Within r2SCAN+rVV10, the reaction Si-H* + AlMe3 → Si-AlMe2* + CH4 (ligand exchange on a hydrogen-ended surface) on H-passivated Si(100)-(2×1), each dimer atom bonded to one H (1.18 nm² cell) (remark: not checked against measurements) is found to have an E_ads before reaction (negative = bound) of -0.49 eV, an E(separated products) − E(separated reactants) of -0.70 eV, a ΔE_rxn from the separated reactants to the adsorbed products, prior to desorption of -0.90 eV and an energy of desorption of the gaseous product of 0.20 eV.

Within HSE06-D3(BJ)//r2SCAN+rVV10, the reaction O-MoCl4* + HCOOH → O-MoCl3(O2CH)* + HCl (co-reactant's ligand exchange; following O-H* + MoCl5 → O-MoCl4* + HCl; the grafted Mo is bonded to one O of the surface) on low-cristobalite SiO₂(101) with 4.9 single silanol groups per square nanometre (1.63 nm² cell) (remark: not checked against measurements) is found to have an E_ads before reaction (negative = bound) of -0.81 eV, an E(separated products) − E(separated reactants) of 0.07 eV and a ΔE_rxn from the separated reactants to the adsorbed products, prior to desorption of -0.05 eV.

Within rev-vdW-DF2//r2SCAN+rVV10, the reaction N-Hf(NMe2)3* + N2H4 → N-Hf(NMe2)2(NHNH2)* + HNMe2 (co-reactant's ligand exchange; following N-H* + Hf(NMe2)4 → N-Hf(NMe2)3* + HNMe2; the grafted Hf is bonded to one NH and one NH2 of the surface) on β-Si₃N₄ (0001) surface with NH₂ and NH densities of 6.0 and 6.0 nm⁻², respectively (1.50 nm² cell) (remark: not checked against measurements) is found to have an E_ads before reaction (negative = bound) of -0.84 eV, an E(separated products) − E(separated reactants) of -0.15 eV, a reaction energy at the most stable site found, from separated reactants to separated products of -0.37 eV, a ΔE_rxn from the separated reactants to the adsorbed products, prior to desorption of -0.57 eV and an energy of desorption of the gaseous product of 0.42 eV.

The etch step *Hf + *OH + HF(g) → *Hf-F + H2O(g) (HF turning OH into H2O) on aminated monoclinic HfO₂ (001), bearing 3.8 bridging NH₂ per nm² and 3.8 bridging OH per nm² (1.06 nm² cell) was studied in HSE06-D3(BJ)//r2SCAN+rVV10 (remark: not checked against measurements; the surface is metastable, as it has a lower form), where its E_ads before reaction (negative = bound) equals -0.41 eV.

Within r2SCAN+rVV10, the etch step (*Ge)2GeF2 + HCl(g) → (*Ge)GeClF2 + *GeH (HCl breaking the Ge-Ge back bond; once the site has reacted with 1 HF) on Ge(100)-(2×1), with one H on each dimer atom (1.28 nm² cell) (remark: not checked against measurements) is found to have an adsorption energy E_ads before reaction (negative = exothermic) of -0.31 eV and a product energy relative to the separated reactants of -0.24 eV.

Within RPBE//r2SCAN+rVV10, the reaction SiHCl3(g) → SiCl3* + H* (dissociative adsorption; SiCl3 goes to the Ge atom and H to the Si atom) at neighbouring atoms of two dimers in one row (bare Si and bare Ge) on clean Si(001)-(2×1) (2.36 nm² cell) (remark: not checked against measurements) is found to have an E_ads before reaction (negative = bound) of 0.21 eV.